| Formula | Symmetry | Case | Functional | Remark | Result |
|---|---|---|---|---|---|
| (110) WCu4Al3 surface | No. 123 | 3.9 Å slab | DFT-PBEsol | - | calculated bandgap 0.00 eV |
| YMn2B2 | I4/mmm | (100) surface, 5.1 Å film | DFT-HSE06 | - | calculated bandgap 0.00 eV |
| (010) Ta2Rh3 surface | No. 43 | 13.1 Å slab | r²SCAN+SOC | - | calculated bandgap 0.00 eV |
| ordered In0.5Ga0.5Se0.75Te0.25 | No. 8 | neutral selenium-on-tellurium antisite defect, 48-atom cell, μi = μi(pure element) | r²SCAN+D3(BJ) | - | E_form -0.51 eV |
| (100) WTi3Mo2C6 surface | No. 12 | 9.2 Å slab | DFT-HSE06 | doubtful: it includes the strain energy of another functional's geometry | surface energy 3.23 J/m² |
| (110) L10 PtHg surface | - | 12.6 Å slab | DFT-PBEsol | - | surface energy 1.11 J/m² |
| SrGaAlS4 | No. 125 | tin atom occupying an aluminum lattice site, 1 in every 4 substituted | DFT-r2SCAN | - | cell parameter a 7.480 angstrom; lattice constant c 6.051 angstrom; average distance from the dopant site to its 4 nearest neighbors 2.542 angstrom; atomic volume change ΔΩ/Ω0 1.577 % |
| Au2Cu3 | - | (001)-oriented film, around 15 angstroms thick, outermost gold swapped out for palladium | DFT-r2SCAN | - | DOS near EF (about ±0.2 eV) 0.347 states/eV per atom |
| SrSi6 | No. 63 | nickel atom occupying a silicon lattice site (site 2 of 3), 1 in every 36 substituted | r²SCAN-L | - | DOS near EF (about ±0.4 eV) 0.293 states/eV per atom |
| (001) Ir2Co5 surface | No. 12 | 16.8 Å slab | DFT-r2SCAN | - | spin polarisation in the vicinity of the Fermi level -62.76 %; largest local magnetic moment (spin contribution) 2.222 μ_B |
| Ir4Ni | R-3m | (10-11) surface, 4.6 Å film | DFT-r2SCAN | - | nearest-neighbor distance averaged over all atoms 2.502 angstrom; distance between the top and bottom atomic planes of the slab 4.034 angstrom; smallest interatomic separation 2.465 angstrom |
| C15 TaV2 | Fd-3m | - | r²SCAN+SOC | - | DOS near EF (about ±0.4 eV) 1.251 states/eV per atom |
| baddeleyite (ZrO2) | - | vanadium atom occupying a zirconium lattice site, 1 in every 8 substituted | SCAN | - | net magnetic moment of the simulation cell (spin only) 1 μ_B |
| BaMgAsH | P3m1 | Ge substituting for As, 1 in 9 | DFT-HSE06 | doubtful: it includes the strain energy of another functional's geometry | energy of substitution 2.22 eV |
| MgCd5Te6 | P2 | Zn substituting for Cd (site 3 of 3), 1 in 10 | GW (G0W0 from HSE06) | - | calculated maximum bandgap in the neighbourhood of the Fermi energy 1.992 eV; calculated highest occupied to lowest unoccupied eigenvalue gap 1.992 eV |
| SrMgZn2Ge2 | No. 164 | neutral missing germanium atom, 24-atom cell, μi = μi(pure element) | MACE-MPA-0 (machine-learned potential) | - | E_form 1.32 eV |